Q: What does MACE-MPA-0 (machine-learned potential) give for trigonal InGaAl2O6 (indium gallium aluminum oxide) [P-3m1]?
A: The bulk modulus K is 188 GPa.

Task: estimate the MACE-MPA-0 (machine-learned potential) result for tetragonal Sr4Bi2O (strontium bismuth oxide) [I4/mmm].
Answer: bulk modulus K 40 GPa

Task: estimate the PET-MAD-S 1.6 (machine-learned potential) result for tetragonal Hf4RuN5 (hafnium ruthenium nitride) [I4/mmm].
Answer: bulk modulus K 229 GPa

Task: estimate the MACE-MPA-0 (machine-learned potential) result for monoclinic As4 Ga3 In3 P2 [Pm].
Answer: bulk modulus K 60 GPa

Task: estimate the DFT-PBE result for AlB2P2As [P3m1].
Answer: bulk modulus K 111 GPa

Task: estimate the PET-OMAD-S (machine-learned potential) result for tetragonal Cs2AuAlI6 (cesium gold aluminum iodide) [P4/mmm].
Answer: bulk modulus K 24 GPa

Q: What does DFT-PBEsol give for Ni2InSb [Fm-3m]?
A: The bulk modulus K is 124 GPa.

Q: What does Stillinger-Weber (force field) give for trigonal Cd4 S1 Se2 Te1 [P3m1]?
A: The bulk modulus K is 51 GPa.

Q: What does PET-OMat-S (machine-learned potential) give for orthorhombic ordered MoSi0.5Ge1.5 [Amm2]?
A: The bulk modulus K is 163 GPa.

Q: What does PW91 give for LiIn3 [Pm-3m]?
A: The bulk modulus K is 31 GPa.

Q: What does DFT-PBEsol give for tetragonal PtPdSi (platinum palladium silicide) [I-4m2]?
A: The bulk modulus K is 207 GPa.

Q: What does PET-OMAD-S (machine-learned potential) give for InSc2AlN4 [P3m1]?
A: The bulk modulus K is 149 GPa.